DFT results

GGA-PBEsol predicts that interstitial C at the Σ5 (310)[001] symmetric tilt grain boundary in θ-CuAl2 (number of solute atoms per unit GB area = 1.1 nm⁻²) (remark: not checked against measurements; may include another fault beside the boundary) has an E_seg at the most stable site vs. the same site type in bulk CuAl2 (negative if bound) of -0.28 eV.